Simulation summary

| Formula | Case | Method | Remark | Rice-Wang change in cleavage work per impurity atom (negative when embrittling), impurity at its minimum-energy site on either cleaved surface [eV] |
|---|---|---|---|---|
| Ge→Al substitution (Ge in place of Al) at the Σ3 (111)[1-10] symmetric tilt GB in CsCl-structure NiAl | one solute per 0.57 nm² of boundary area | RPBE | not checked against measurements; the fracture surfaces are metastable | -0.99 |
| Cr→Al substitution (Cr in place of Al) at the Σ3 (111)[1-10] symmetric tilt GB in CsCl-structure RhAl | one solute per 0.61 nm² of boundary area | RPBE | not checked against measurements; the fracture surfaces are metastable | -0.37 |